Calculated properties

With revTPSS, we obtain for Y4SiO8 in C2/m (at 1.5 GPa) an electron effective mass of 0.55 m_e. Calculations on ordered Ga0.5Al0.5P0.5Sb0.5 in R3m, #160 with PBEsol (remark: doubtful) yield a density of states within about 0.2 eV of the Fermi level of 0.034 states/eV per atom. Calculations on MnCdC2O6 in R-3 with PET-OMat-S (machine-learned potential) yield an elastic constant C44 of 34.67 GPa, a Poisson's ratio (Hill average) of 0.321, a longitudinal speed of sound in a polycrystal of 5.808 km/s, a transverse speed of sound in a polycrystal of 2.984 km/s and an elastic Debye temperature of 442.2 K. When SiO2 (P42/mnm) is measured, the formation enthalpy is -874.4 kJ/mol, or -3.0207 eV/atom (stishovite, 298 K). With r2SCAN, we obtain for stishovite (SiO2) in P42/mnm a formation energy of -2.88 eV/atom. Calculations on ZrTi9Ge6 in Amm2 (-0.8% biaxial strain in the (010) plane) with PET-OMat-S (machine-learned potential) yield a volume of 16.4 Å³/atom. With SevenNet-l3i5 (machine-learned potential), we obtain for NbVCo3Cu3 intermetallic in P-4m2, #115 an elastic constant C44 of 49.30 GPa. Calculations on ordered Hf0.25Ti0.75Si in Pm, #6 (Pm atomic arrangement with 40% mixed pairs) with LDA yield a density of states within about 0.4 eV of the Fermi level of 0.399 states/eV per atom. With GFN1-xTB (tight binding), we obtain for ω-columbium in P6/mmm, #191 (remark: without LO-TO splitting) a highest zone-center phonon of 143 cm-1. With PBEsol+D3, we obtain for In2AlN3 in Cmc21 (+2.25% biaxial strain in the (100) plane, other dimensions held) a hole mass (harmonic mean over directions) of 0.220 m_e, an energy relative to the unstrained cell of 15.03 meV/atom and a mean in-plane stress, positive in tension of 7.434 GPa. With LDA, we obtain for the molybdenum chromium arsenide MoCrAs4 in P2, #3 (remark: doubtful: it includes the strain energy of another functional's geometry) a formation energy of -0.04 eV/atom. With PBEsol, we obtain for Mn2PF in R-3m, #166 (fixed Ni2PF cell) a magnetic moment of 1.32 μB/atom. With PET-OMAD-S (machine-learned potential), we obtain for the scandium yttrium indium nitride Sc4YInN6 in Pm, #6 a formation energy of -1.65 eV/atom. Calculations on the hafnium zirconium niobium oxide Hf2ZrNbO8 in Pmm2, #25 (uniaxially strained by +2% along [100], zero transverse strain) with PBEsol (remark: doubtful) yield a density of states within about 0.4 eV of the Fermi level of 0.253 states/eV per atom. With PBE+D3(BJ), we obtain for ReSTe in R3m, #160 a lattice constant a of 3.237 Å, a lattice constant c of 19.67 Å, a density of 9.652 g/cm³ and a mean distance to the nearest neighbour of 2.500 Å. With PBEsol, we obtain for an ultrathin sheet of copper aluminium ditelluride (CuAlTe2) an ionization potential of 4.51 eV. Calculations on berlinite aluminium orthophosphate in P3221, #154 (+4.5% shear deformation between [0001] and [11-20]) with PBE (remark: doubtful) yield a hole mass (harmonic mean over directions) of 3.572 m_e.